| Crystal | System | Theory | Remark | Result |
|---|---|---|---|---|
| amorphous In-Ga-Zn oxide (In:Ga:Zn = 1:1:4) | Ga atom (with a share of the trapped electrons; neighbours O at 1.84, 1.92 and 1.95 Å; nearest metal Zn at 2.35 Å; 2.82 Å from the defect) at interstitial H (charge -1; as a hydroxyl; nearest metals Zn at 2.3 Å, In at 2.6 Å, Ga at 2.7 Å, In at 2.8 Å and Ga at 2.8 Å) | r2SCAN ΔSCF | not checked against measurements; a learned potential made the glass; it may ionize in a larger cell; metals trap two of the electrons, and in HSE06 such forms are almost never as stable as charge +1; without the cell's charged background, about 0.2 eV higher per unit of positive charge | core-level Ga 2p binding-energy shift (relative to its element's mean in the defect-free film) -0.56 eV |
| chlorine-passivated silicon (001) 2×1 surface at −3.0% strain parallel to the surface | reaction C (second layer) + Si (top layer) → C (top layer) + Si (second layer) (direct exchange between the top two layers; the two bonded atoms swap places directly, with no adatom or vacancy to help), lateral cell area of 2.22 nm² | transition-state theory on r2SCAN+rVV10 | not checked against measurements | log10 of the rate constant of crossing the barrier in s⁻¹ (400 °C) -14.1; log10 of the rate constant of crossing the barrier in s⁻¹ (600 °C) -7.7; log10 of the rate constant of crossing the barrier in s⁻¹ (800 °C) -3.7; log10 of the rate constant of crossing the barrier in s⁻¹ (1000 °C) -1.0 |
| O-vacancy defect in an a-In-Ga-O film composition of In:Ga = 1:1 (atomic) | EF at the CBM, referenced to ½O2 | r2SCAN meta-GGA | a learned potential made the glass; not checked against measurements; some of its traps are shallow in r2SCAN, and may ionise in a larger cell | standard deviation over sites of the formation energy (charge 0) 0.45 eV |
| the gas-phase ligand exchange MoO2I2 + Al(CH3)2Cl → MoO2ClI + Al(CH3)2I | - | ωB97M-V//ωB97X-D3(BJ) | not checked against measurements | reaction enthalpy at 298 K 12.6 kJ/mol; Gibbs energy of reaction at 100 °C and 1 bar 9.8 kJ/mol; Gibbs energy of reaction at 200 °C and 1 bar 8.9 kJ/mol; Gibbs energy of reaction at 300 °C and 1 bar 8.1 kJ/mol; Gibbs energy of reaction at 400 °C and 1 bar 7.2 kJ/mol |